DFT results

[r²SCAN ΔSCF on r²SCAN+rVV10 geometries] pristine Cu(111), surface Cu atom (bonded to 9 Cu, and to Ga of the adsorbate; level with the adsorbate-free surface's top heavy atom; one of 3 alike) beside reacted GaCl3 (split into ClGa (on Cu) and 2 × Cl (on Cu)), θ = 1.14 nm⁻² (remark: its lab check passed, but had no case like this; other products may be lower): binding energy Eb of the copper 2p3/2 level with respect to the Fermi energy after calibration to one experimental line = 932.96 eV, copper 2p3/2 core-electron binding energy shift (ΔCEBE) from the same level in the substrate = 0.15 eV, ΔBE_initial(Cu 2p3/2) vs. substrate peak = 0.14 eV, Cu 2p3/2 XPS shift due to final-state effects, measured from the substrate's own peak = 0.01 eV